HfGeO4 [I41/a] by r2SCAN => static permittivity 16.2
Al5As4Sb [I-4m2, No. 119] by GFN1-xTB (tight binding) (remark: without LO-TO splitting) => top optical phonon 387 cm-1
Li2MgHgF6 [R3] by HSE06 => calculated band gap 4.99 eV
Mg6SeTe5 [R3, No. 146] by MACE-MPA-0+D3(BJ) (machine-learned potential) => volume 31.7 Å³/atom